Within r²SCAN, Ag<sub>2</sub>UO<sub>2</sub>(SeO<sub>3</sub>)<sub>2</sub> (P2<sub>1</sub>/c, #14) is found to have a number of electrons in occupied 4p states per Se atom of 2.1, a normalized first moment of the occupied Se 4p projected density of states about the VBM of -5.34 eV, a number of electrons in occupied 2p states per O atom of 4.7 and a normalized first moment of the occupied O 2p projected density of states about the VBM of -3.33 eV. Li<sub>5</sub>PS<sub>4</sub>Cl<sub>2</sub> (Amm2, #38) was studied in r²SCAN, where its number of electrons in occupied 3p states per P atom equals 2.8, its number of electrons in occupied 3p states per S atom equals 4.8, its normalized first moment of the occupied S 3p projected density of states about the VBM equals -1.97 eV, its number of electrons in occupied 3p states per Cl atom equals 5.8 and its normalized first moment of the occupied Cl 3p projected density of states about the VBM equals -2.67 eV. Bi<sub>4</sub>Ta<sub>3</sub>O<sub>14</sub> (C2/c, #15) was studied in r²SCAN, where its number of electrons in occupied 2p states per O atom equals 4.9 and its centre of gravity of the occupied O 2p states with respect to the Fermi energy equals -2.82 eV. FrCr<sub>5</sub>Te<sub>8</sub> (C2/m, #12) was studied in r2SCAN+rVV10, where its number of electrons in occupied 3d states per Cr atom equals 4.9, its centre of gravity of the occupied Cr 3d states with respect to the Fermi energy equals -2.36 eV, its number of electrons in occupied 5s states per Te atom equals 1.8, its centre of gravity of the occupied Te 5s states with respect to the Fermi energy equals -11.34 eV, its number of electrons in occupied 5p states per Te atom equals 4.5 and its centre of gravity of the occupied Te 5p states with respect to the Fermi energy equals -2.92 eV. Within r²SCAN, FeNiSn4 (P4/mcc) is found to have a number of electrons in occupied 3d states per Fe atom of 6.9, a centre of gravity of the occupied Fe 3d states with respect to the Fermi energy of -2.54 eV, a number of electrons in occupied 3d states per Ni atom of 8.9, a centre of gravity of the occupied Ni 3d states with respect to the Fermi energy of -2.12 eV, a number of electrons in occupied 5s states per Sn atom of 1.5 and a centre of gravity of the occupied Sn 5s states with respect to the Fermi energy of -7.30 eV. LaCo<sub>2</sub>Sb<sub>2</sub> (I4/mmm, #139) was studied in r²SCAN, where its number of electrons in occupied 5s states per Sb atom equals 1.5, its centre of gravity of the occupied Sb 5s states with respect to the Fermi energy equals -10.36 eV, its number of electrons in occupied 5p states per Sb atom equals 3.5 and its centre of gravity of the occupied Sb 5p states with respect to the Fermi energy equals -3.92 eV. Within r²SCAN, NaCaB<sub>5</sub>O<sub>9</sub> (P2<sub>1</sub>/c, #14) is found to have a number of electrons in occupied 2p states per B atom of 1.1, a normalized first moment of the occupied B 2p projected density of states about the VBM of -4.91 eV, a number of electrons in occupied 2p states per O atom of 5.0 and a normalized first moment of the occupied O 2p projected density of states about the VBM of -2.86 eV. Within r²SCAN, UPu<sub>2</sub>N<sub>4</sub> (Pbam, #55) is found to have a number of electrons in occupied 6d states per U atom of 1.8, a centre of gravity of the occupied U 6d states with respect to the Fermi energy of -4.20 eV, a number of electrons in occupied 5f states per U atom of 2.6, a centre of gravity of the occupied U 5f states with respect to the Fermi energy of -2.34 eV, a number of electrons in occupied 6d states per Pu atom of 1.5 and a centre of gravity of the occupied Pu 6d states with respect to the Fermi energy of -3.61 eV.